Calculated properties

According to scalar-relativistic ωB97M-V, an isolated pair of neutral Cd and Xe atoms (lowest electronic state found, relative to the separate atoms) (remark: not checked against measurements) has a pair potential V(r) at r = 2.4 Å of 2.365 eV, a pair potential V(r) at r = 2.6 Å of 1.354 eV, a pair potential V(r) at r = 2.8 Å of 0.773 eV, a pair potential V(r) at r = 3 Å of 0.430 eV, a pair potential V(r) at r = 3.25 Å of 0.192 eV and a pair potential V(r) at r = 3.5 Å of 0.071 eV.
According to scalar-relativistic ωB97M-V, a neutral Ga atom interacting with a neutral Pb atom in vacuum (lowest electronic state found, relative to the separate atoms) (remark: not checked against measurements; lacks spin-orbit coupling, which matters here) has a pair potential V(r) at r = 1.1 Å of 134.5 eV, a pair potential V(r) at r = 1.2 Å of 85.05 eV, a pair potential V(r) at r = 1.3 Å of 54.37 eV, a pair potential V(r) at r = 1.4 Å of 34.96 eV, a pair potential V(r) at r = 1.5 Å of 22.48 eV and a pair potential V(r) at r = 1.6 Å of 14.33 eV.